CdZnS$_{2}$ [P3m1, no. 156], neutral zinc-site vacancy (V$_\text{Zn}$), 36-atom cell, from the pure elements by MACE-MPA-0+D3(BJ) (machine-learned potential) → formation enthalpy 3.0 eV